Computed values

We ran DFT-LDA on SbRh3 (Pm-3m, No. 221) (+2.4% biaxial strain in the (001) plane, other dimensions held) and found that its lowest zone-centre optic mode frequency (negative when imaginary) is 101.4 cm⁻¹.
We ran HISS on BaCa3Zn4Ge4 (C2/m, No. 12) and found that its average volume per atom is 23.4 A^3/atom.
We ran HSE06 hybrid DFT on Hf3Al2B4 (R32, No. 155) (-1.6% uniaxial strain along [1-100]) and found that its DOS near EF (about ±0.2 eV) is 0.109 states/eV per atom, its strain energy is 3.102 meV atom⁻¹ and its tension-positive uniaxial stress is -5.116 GPa.
We ran DFT (PBEsol) on Mn2CoSn (F-43m) (remark: doubtful) and found that its lowest zone-centre optic mode frequency (negative when imaginary) is 189.9 cm⁻¹.
We ran PET-MAD-S 1.6 (machine-learned potential) on Mg3ZnS3Te (R3m, No. 160) (on the lattice of Cd3ZnS3Te) and found that its lowest zone-centre optic mode frequency (negative when imaginary) is 90.28 cm⁻¹.
When As3P (P-3m1, No. 164) is calculated with DFT-LDA (remark: doubtful: it relaxed to a cell whose proportions differ from the given one's by over 8%), the formation enthalpy is 0.09 eV per atom.
We ran PET-MAD-S 1.6 (machine-learned potential) on Li3H2F (Immm, No. 71) and found that its average volume per atom is 8.0 A^3/atom.
We ran r2SCAN meta-GGA on Zr6Cr3Ir2Pt (Cmmm) and found that its mean nearest-neighbour (NN) distance of iridium for a coordination number of 14 is 3.033 angstrom.